With r2SCAN with a full core hole, we obtain for an O atom (neighbours Zn at 1.84 Å (which has 4 O), Zn at 1.87 Å (4 O), In at 2.11 Å (5 O)) in amorphous InGaZnO4 of low density (5.53 g/cm³) (defect-free, quenched sample 3, 1 eV broadening, energy scale calibrated to ZnO's measured peak) (remark: not checked against measurements; a learned potential made the glass) an O K-edge absorption cross section at the 1st of 5 peaks of 0.82 Mb, an O K-edge XANES peak height (absolute cross section, 2nd of 5 peaks) of 0.96 Mb, an O K-edge absorption cross section at the 3rd of 5 peaks of 0.64 Mb, an O K-edge absorption cross section at the 4th of 5 peaks of 0.44 Mb and an O K-edge absorption cross section at the 5th of 5 peaks of 0.48 Mb.